DFT results

| Compound | System | Method | Result |
|---|---|---|---|
| first transition state in the aqueous cleavage of the Zr-N bond of ZrF3-NH2 (a cluster model of the oxidised surface of a nitride of Zr) by F⁻ | 3 further explicit waters, etchant at 1 mol/L, a path on which the metal first binds the new group; at this point: Zr-F forms | B3LYP-D4/C-PCM | Zr-N distance (bond to the leaving group) 2.380 Å; magnitude of the imaginary frequency 118 cm-1; Zr-F distance (forming bond) 2.893 Å; angle between the forming bond and the bond to the leaving group 64 degrees |
| first intermediate in the aqueous cleavage of the Zr-N bond of ZrF3-NH2 (a cluster model of the oxidised surface of a nitride of Zr) by HF2⁻ | 3 further explicit waters, etchant at 1 mol/L, a path on which the metal first binds the new group; at this point: with the bond whole and a new group other than water on the metal | B3LYP-D4/C-PCM | Zr-N distance (bond to the leaving group) 2.375 Å; Zr-O distance (new bond) 2.166 Å; angle between the new bond and the bond to the leaving group 86 degrees |